Calculated properties

formula, symmetry, functional, remark, "E_mix (ref. Au5SnAs2 and Pd5SnAs2, both Immm) [meV atom⁻¹]"
Pd4AuSnAs2, Immm, PET-MAD-S 1.6 (machine-learned potential), doubtful: the cell and its end members may not have kept one structure, -0.958